Computed values

With PBEsol, we obtain for RhCu5 (space group C2/m) a bulk elastic modulus of 185 GPa.
Calculations on a Co dopant on a Si site in K2NiF4-type Ca2SiO4 (1 in 5) with r2SCAN yield a unit cell dimension a of 3.597 angstrom, a unit-cell parameter c of 11.73 angstrom, an avg. dopant–NN distance (6 neighbors) of 1.916 angstrom and a relative change in volume per atom of 2.530 %.
With r2SCAN, we obtain for ZrCoNiSn (space group F-43m) a calculated VBM–CBM gap of 0.00 eV.
Calculations on an In dopant on a Ti site (3-fold site) in Ti2Mo2S7Te (space group P3m1) (1 in 8) with HSE06+D3(BJ) (remark: doubtful: it includes the strain energy of another functional's geometry) yield a substitutional energy of 3.23 eV.